First-principles data

[r2SCAN+rVV10] K5AuO2I2 (Pbam): shear elastic modulus = 16.9 GPa, Young's modulus (Y) = 41.9 GPa, Poisson coefficient = 0.24, density ρ = 4.15 g/cm3, incompressibility K = 27.1 GPa, universal anisotropy index (5G_V/GR + KV/KR − 6) = 0.15
[DFT-HSE06] RbCr2PaO8 (C2/m): calculated minimum direct energy gap = 2.35 eV, calculated fundamental gap including spin–orbit effects = 2.00 eV
[DFT-r2SCAN] Ca4YbO(BO3)3 (Cm): m(Yb) = 0.93 μ_B
[DFT-r2SCAN] AgAu4Sb (Cmmm): orbital-resolved DOS at EF for Ag 4d (eV⁻¹ per Ag atom) = 0.058, orbital-resolved DOS at EF for Au 5d (eV⁻¹ per Au atom) = 0.086, orbital-resolved DOS at EF for Sb 5s (eV⁻¹ per Sb atom) = 0.062, orbital-resolved DOS at EF for Sb 5p (eV⁻¹ per Sb atom) = 0.52